First-principles data

Pt5Cu2Ge in Pbam was studied in DFT-r2SCAN, where its formation energy equals -0.25 eV/atom.

GaSiO3 in P-31m was studied in r2SCAN+rVV10, where its formation energy equals -2.50 eV/atom.

Within DFT-r2SCAN, PbCu2SiS4 in P3221 is found to have a formation energy of -0.58 eV/atom.

Within DFT-r2SCAN, Na6MgCl8 in Fm-3m is found to have a formation energy of -2.12 eV/atom.

Within DFT-r2SCAN, Ac2GeO5 in Pnma is found to have a formation energy of -3.02 eV/atom.

Within DFT-r2SCAN, NaH2AsO4·H2O in P212121 is found to have a formation energy of -1.33 eV/atom.

Na2Pt(OH)6 (sodium hexahydroxyplatinate) in R-3 was studied in r2SCAN+rVV10, where its formation energy equals -1.21 eV/atom.

Within DFT-r2SCAN, CaGdAlO4 (CALGO) in Aem2 is found to have a formation energy of -3.47 eV/atom.

Ti3O3N2 in Cmcm was studied in DFT-HSE06, where its formation energy equals -2.50 eV/atom.

Within r2SCAN+U, BaCuVO3(PO4) in Pnma is found to have a formation energy of -2.44 eV/atom.

Within DFT-r2SCAN, Th3OsPt2 in Pnma is found to have a formation energy of -0.99 eV/atom.

Li4OsO5 in I4/m was studied in DFT-r2SCAN, where its formation energy equals -1.82 eV/atom.

As measured, CoO (cubic, Fm-3m) has a formation enthalpy of -239.3 kJ/mol (298 K). zinc blende cobalt(II) oxide in F-43m was studied in DFT-r2SCAN, where its formation energy equals -1.12 eV/atom.

K3Se5 in P1 was studied in DFT-r2SCAN, where its formation energy equals -0.85 eV/atom.

Within DFT-r2SCAN, A15 Nb3Bi is found to have a formation energy of -0.04 eV/atom.

Sc2InN in P63/mmc was studied in rev-vdW-DF2, where its formation energy equals -1.30 eV/atom.